First-principles data

| formula | functional | log₁₀ of the charge carried by compensating defects in e per cm³ | dopant supersaturation [eV] |
|---|---|---|---|
| cubic BN, doped with 10^18.8 cm⁻³ Be, grown at 1700 °C with anion share 1 | VASP (PBEsol with hybrid band edges) | 14.37 | 0.207 |